Computed values

| crystal | symmetry | case | method | result |
|---|---|---|---|---|
| monoclinic LaIBr | P2₁/m | - | rVV10+SOC | electronic DOS in a window of about ±0.2 eV centered on the Fermi energy 0.757 states/eV per atom |
| 2H-ScCuO2 | P63/mmc | +1.5% shear strain between [11-20] and [1-100] | DFT-r2SCAN | strain energy per atom 0.697 meV atom⁻¹; shear stress σs 1.135 GPa |